Calculated properties

Compound  Symmetry  System  Theory  Remark  Result
BaAg2BSe4  I-42m  (100) surface, 6.8 Å film  DFT-r2SCAN  -  mean nearest-neighbour distance 2.345 angstrom; slab thickness d between the centres of the outermost atoms 5.971 angstrom; minimum interatomic distance 2.050 angstrom
pyrite-type SnN$_{2}$  -  -  DFT-PBEsol  -  atomic volume 11.0 Å3/atom
AlGaMgO$_{4}$  C2/m, No. 12  neutral Ga vacancy defect, pure-element reservoirs, 42-atom supercell  PBEsol+D3(BJ)  doubtful: it includes the strain energy of another functional's geometry  defect formation energy 8.88 eV
Zn$_{2}$Ca$_{2}$Sr  I4/mmm, No. 139  -  DFT (LDA)  doubtful: it includes the strain energy of another functional's geometry  heat of formation -0.06 eV per atom
ZrHfAsP  P6$_{3}$mc, No. 186  substitutional Na impurity at the Zr site, 1/8 substitution  DFT-r2SCAN  -  cell parameter a 3.746 angstrom; cell length c 12.69 angstrom; average distance from the dopant site to its 6 nearest neighbors 2.737 angstrom; change in average atomic volume 0.987 %
MgVO3  Cmcm  -  DFT (LDA)  -  largest local spin magnetic moment μ$_{spin}$ 0.958 μ_B
Sn$_{2}$Pd$_{3}$Ca$_{2}$  R3m, No. 160  neutral Sn vacancy defect (11-fold site), supercell of 28 atoms  vdW-DF-C09  -  near-Fermi-level density of states (DOS, window half-width ≈ 0.4 eV) 0.488 states/eV per atom
Sr$_{2}$TeBr$_{2}$  R$\bar{3}$m, No. 166  -  DFT-r2SCAN  -  effective mass of electrons 0.62 m0
Ti2Zn5Sn  Pbam  Zr substituting for Ti, 1 in 8  DFT-PBEsol  -  near-Fermi-level density of states (DOS, window half-width ≈ 0.4 eV) 0.417 states/eV per atom
L12 Ir$_{3}$Ti  Pm$\bar{3}$m, No. 221  substitutional W impurity at the Ir site, 1/24 substitution  DFT-HSE06  -  substitution energy 1.20 eV
YNi4Sn6  I-42m  -  HSE12s  -  near-Fermi-level density of states (DOS, window half-width ≈ 0.4 eV) 0.386 states/eV per atom
Al$_{2}$Ga$_{3}$As$_{4}$Sb  Cm, No. 8  neutral Ga vacancy defect (site 2 of 3), supercell of 30 atoms  DFT-PBEsol  -  calculated max. energy gap near E$_{F}$ 0.716 eV; calculated occupied-unoccupied gap 0.000 eV
Cs2PaF7  C2/c  -  DFT-PBEsol  -  heat of formation -3.51 eV per atom
Sn$_{2}$HfSe$_{6}$  R$\bar{3}$, No. 148  free-standing 2D crystal, 2-layer slab  DFT (LDA)  -  E$_{vac}$ − E$_{VBM}$ 6.29 eV
Ge8S3Te5  Pm  neutral Ge-on-S antisite (site 1 of 3), 32-atom cell  DFT-HSE06  -  calculated occupied-unoccupied gap 0.000 eV
Co$_{2}$Ir$_{3}$Ru  P$\bar{1}$, No. 2  -  SevenNet-0 (machine-learned potential)  not the ground state  K$_{0}$ 272 GPa
CuLaS$_{2}$  Pnma, No. 62  -  DFT-PBEsol  -  heat of formation -1.44 eV per atom
Ti$_{5}$Zr$_{2}$N$_{7}$  I4/mmm, No. 139  substitutional W impurity at the Ti site (site 3 of 3), 20% W-doped  DFT-r2SCAN  -  near-Fermi-level density of states (DOS, window half-width ≈ 0.4 eV) 0.445 states/eV per atom
tetragonal yttrium disilicide  -  substitutional Ga impurity at the Si site, 1/36 substitution  optB88-vdW  -  near-Fermi-level density of states (DOS, window half-width ≈ 0.4 eV) 0.428 states/eV per atom
VTa$_{2}$Si$_{2}$  P4/mbm, No. 127  -  WC  -  near-Fermi-level density of states (DOS, window half-width ≈ 0.2 eV) 0.725 states/eV per atom
Al$_{4}$CuCo$_{2}$Ru  P4/mmm, No. 123  neutral Ru vacancy defect, pure-element reservoirs, 32-atom supercell  optB88-vdW  doubtful: it includes the strain energy of another functional's geometry  defect formation energy 1.42 eV
VPd6Sb  P4/mmm  -  DFT-HSE06  -  near-Fermi-level density of states (DOS, window half-width ≈ 0.4 eV) 0.341 states/eV per atom; spin polarization ratio near the Fermi energy 25.81 %; largest local spin magnetic moment μ$_{spin}$ 1.969 μ_B
(11$\bar{2}$0) lanthanum lutetium oxide surface  P3m1, No. 156  7.5 Å thick film  HSE06@PBE  -  E$_{vac}$ − E$_{VBM}$ 5.47 eV
Ni5Ge  -  (100) film, about 11 Å thick, with Pd for the outermost Ni  DFT-PBEsol  -  net magnetic moment μ 0.15 μB per atom
KFeCl4  P21/c  (001) surface, 9.7 Å film  DFT-PBEsol  -  γ$_{surf}$ 0.05 J m-2
Co$_{14}$FeGe  P4/mmm, No. 123  neutral Ge on the Co site (site 3 of 5), supercell of 32 atoms  MS0  doubtful: the cells may be in different spin or electronic states, so their differences needn't come from the stated change  near-Fermi-level density of states (DOS, window half-width ≈ 0.4 eV) 0.643 states/eV per atom; spin polarization ratio near the Fermi energy -27.99 %; total magnetic moment per cell 48.18 μ_B; largest local spin magnetic moment μ$_{spin}$ 2.741 μ_B
ZnLaF$_{5}$  C2/c, No. 15  neutral interstitial Cu, pure-element reservoirs, 28-atom supercell  r2SCAN+D3(BJ)  -  defect formation energy 3.25 eV
BiSn$_{2}$SbSe$_{2}$S$_{3}$  Cm, No. 8  -  PET-OMAD-S+D3(BJ) (machine-learned potential)  -  atomic volume 24.9 Å3/atom
ScY$_{5}$N$_{6}$  C2/m, No. 12  substitutional Si impurity at the N site (site 2 of 2), 1/24 substitution  DFT-PBEsol  -  substitution energy 5.82 eV
ordered Ba₀.₅Sr₀.₅Fe₂Se₄  P4/m, #83  -  SevenNet-0 (machine-learned potential)  not the ground state  heat of formation -0.73 eV per atom
HfNbAg  -  (100) film, about 8 Å thick  MGGAC  -  near-Fermi-level density of states (DOS, window half-width ≈ 0.2 eV) 0.758 states/eV per atom
(100) Zn$_{2}$CdTe$_{3}$ surface  Cmc2$_{1}$, No. 36  13.1 Å thick film  PET-OMat-S (machine-learned potential)  -  γ$_{surf}$ 0.18 J m-2